{"compound": "Ge₂CO₂", "space_group": "I4̄m2, no. 119", "system": "+1% biaxial strain in the (001) plane, other dimensions held", "method": "SevenNet-l3i5+D3(BJ) (machine-learned potential)", "remark": "doubtful: it relaxed to a cell whose proportions differ from the given one's by over 8%", "strain energy [meV/atom]": 1.648, "⟨σ_∥⟩ (tension positive) [GPa]": 1.943}
{"compound": "GeBi₂Te₄", "system": "sheet, +6% biaxial strain in its plane", "method": "PET-MAD-S 1.6 (machine-learned potential)", "strain energy [meV/atom]": 39.28, "average in-plane stress σ_2D (+ tensile, − compressive) [N/m]": 4.102}
{"compound": "hexagonal Mg2Ni", "space_group": "P6222", "system": "-3% uniaxial strain along [0001], other dimensions held", "method": "EAM (force field)", "remark": "doubtful: it relaxed to a cell whose proportions differ from the given one's by over 8%", "strain energy [meV/atom]": 4.776, "tension-positive uniaxial stress [GPa]": -2.790}
{"compound": "Nb₂RuIrO₈", "space_group": "Cmmm, no. 65", "system": "-3% uniaxial strain along [010]", "method": "SevenNet-0 (machine-learned potential)", "strain energy [meV/atom]": 9.828, "tension-positive uniaxial stress [GPa]": -9.290}